formula	symmetry	theory	result
Ag2ZnI4	I-42m	HSEsol	magnetization M 0.00 μ_B/atom
CsNaZrSe3	Cmcm	r²SCAN	computed band gap Eg 0.95 eV